Relaxed structures from a DFT study of one Si atom on free-standing graphene with a trivacancy

They can include metastable forms, forms that only their symmetry keeps from distorting, and reference structures, such as a clean host or a free molecule. Many lattices were held, and may come from another functional. Learned potentials proposed many of the starting structures, and made any amorphous part.

A sheet (69 C and 1 Si atoms), relaxed in r2SCAN+rVV10:
70
Lattice="14.7365 0 0 -7.3683 12.7622 0 0 0 14" pbc="T T F"
C 8.569 6.528 6.846
C -3.67 7.927 6.849
C 8.613 7.947 6.826
C -4.89 8.636 6.823
C 7.43 8.695 6.844
C -4.848 10.054 6.827
C -3.606 10.704 6.842
C -5.966 10.862 6.85
C 4.874 0.091 6.887
C 7.327 0.128 6.946
C 2.316 1.339 6.917
C 4.834 1.5 6.894
C 7.297 1.549 6.938
C 3.57 2.14 6.901
C 6.064 2.242 6.903
C 3.607 3.596 6.906
C 6.075 3.661 6.889
C 8.527 3.697 6.927
C 2.397 4.324 6.93
C 4.842 4.35 6.889
C 7.306 4.395 6.886
C 9.757 4.423 6.931
C -2.48 5.814 6.931
C 2.436 5.765 6.931
C 4.882 5.795 6.889
C 7.335 5.821 6.859
C 9.788 5.828 6.879
C -3.702 6.518 6.882
C -1.229 6.496 6.93
C 1.223 6.493 6.942
C 3.669 6.508 6.915
C 6.12 6.542 6.867
C -1.208 7.908 6.905
C 1.245 7.923 6.943
C 3.705 7.95 6.935
C 6.167 7.982 6.874
C -2.428 8.607 6.868
C 0.021 8.625 6.928
C 4.939 8.692 6.926
C -2.408 10.018 6.862
C 0.028 10.048 6.934
C 7.513 10.147 6.87
C -1.198 10.748 6.9
C -3.703 12.105 6.866
C -1.251 12.161 6.906
C -4.99 12.65 6.884
C 9.734 1.582 7.04
C 1.096 2.129 6.978
C 8.513 2.277 6.969
C 1.162 3.589 6.965
C -1.289 3.7 7.027
C 10.974 3.737 6.997
C -2.514 4.412 6.991
C -0.036 4.356 6.982
C -0.007 5.782 6.952
C 2.476 8.653 6.958
C 2.488 10.077 6.993
C 4.979 10.134 6.98
C 1.243 10.772 6.979
C 3.716 10.814 7.034
C 6.271 10.812 6.961
C 1.19 12.193 6.992
C 9.761 0.163 7.053
C -0.165 1.504 7.053
C 12.129 1.66 7.14
C 10.935 2.337 7.069
C 13.404 2.304 7.089
C 3.633 12.239 7.103
Si 6.436 12.563 7.11
C 12.142 0.275 7.177

A sheet (69 C and 1 Si atoms), relaxed in r2SCAN+rVV10:
70
Lattice="14.7365 0 0 -7.3683 12.7622 0 0 0 14" pbc="T T F"
C 4.909 0.103 7.01
C 7.362 0.14 6.999
C 9.798 0.174 6.989
C 12.18 0.286 6.987
C 2.353 1.351 7.012
C -0.129 1.515 6.997
C 4.87 1.511 7.009
C 7.333 1.56 6.998
C 9.771 1.593 6.985
C 12.165 1.67 6.98
C 1.133 2.141 7.005
C 3.607 2.152 7.011
C -1.297 2.315 6.987
C 6.1 2.254 7.005
C 8.548 2.288 6.991
C 10.971 2.348 6.979
C 1.198 3.601 7.002
C 3.643 3.607 7.01
C -1.252 3.712 6.988
C 6.111 3.672 7.006
C 8.563 3.709 6.995
C 11.01 3.75 6.984
C 2.434 4.336 7.007
C -2.478 4.424 6.987
C 0 4.368 6.997
C 4.878 4.362 7.01
C 7.341 4.406 7.003
C 9.792 4.435 6.992
C -2.444 5.827 6.995
C 0.029 5.795 6.999
C 2.472 5.777 7.007
C 4.918 5.806 7.012
C 7.371 5.833 7.009
C 9.824 5.84 7
C -3.667 6.53 7.001
C -1.193 6.508 6.999
C 1.259 6.505 7.004
C 3.705 6.519 7.01
C 8.605 6.54 7.008
C 6.156 6.552 7.013
C -3.634 7.939 7.008
C -1.172 7.92 7.003
C 1.281 7.934 7.004
C 3.74 7.961 7.009
C 6.203 7.991 7.016
C 8.65 7.957 7.015
C -4.854 8.647 7.015
C -2.393 8.618 7.008
C 0.057 8.636 7.004
C 2.511 8.664 7.005
C 4.974 8.703 7.013
C 7.466 8.704 7.019
C -2.373 10.03 7.01
C -4.812 10.064 7.018
C 0.063 10.059 7.003
C 2.523 10.088 7.002
C 5.014 10.145 7.01
C 7.55 10.155 7.021
C -3.57 10.715 7.015
C -1.162 10.76 7.006
C 1.279 10.783 7
C 3.751 10.826 7.001
C 6.306 10.821 7.016
C -5.931 10.871 7.02
C -3.668 12.117 7.015
C -1.216 12.173 7.006
C 1.226 12.204 6.996
C 3.669 12.251 6.992
Si 6.472 12.575 7.004
C -4.954 12.663 7.016
